According to DFT-PBEsol, LaSc2NO2 (#164) has a lowest optical phonon at the zone centre (negative if imaginary) of 128.0 cm⁻¹, a resistivity from phonons at 300 K (in the basal plane) of 10.16 μΩ cm, a resistivity from phonons at 300 K (along c) of 17.24 μΩ cm, an electron-phonon coupling constant λ of 0.205 and an electrons' mean free path at 300 K of 16.88 nm.

At the DFT (LDA) level, antiperovskite Sr3SnO shows a lowest optical phonon at the zone centre (negative if imaginary) of 84.99 cm⁻¹.

According to PET-OMat-S (machine-learned potential), YTiCu2 (#123) has a lowest optical phonon at the zone centre (negative if imaginary) of 99.74 cm⁻¹.

According to DFT-r2SCAN, BaZnGa2Al (I-4m2) (+2% uniaxial strain along [001], other dimensions held) has a lowest optical phonon at the zone centre (negative if imaginary) of 74.47 cm⁻¹.

At the DFT-r2SCAN level, YSAt (#11) shows a lowest optical phonon at the zone centre (negative if imaginary) of 41.70 cm⁻¹, a mean electronic relative permittivity of 4.462 and a long-wavelength refractive index (mean over directions) of 2.112.

According to PET-MAD-S 1.6 (machine-learned potential), Hf2CoN (#63) (-2.4% [010] uniaxial strain) has a lowest optical phonon at the zone centre (negative if imaginary) of 56.49 cm⁻¹.

At the DFT-PBEsol level, InGa3NP2As (#25) (under biaxial strain of -1.5% in the (001) plane) shows a lowest optical phonon at the zone centre (negative if imaginary) of 70.70 cm⁻¹.

At the rVV10 level, Zr2TaSe4Te2 (P3m1) shows a lowest optical phonon at the zone centre (negative if imaginary) of 19.80 cm⁻¹.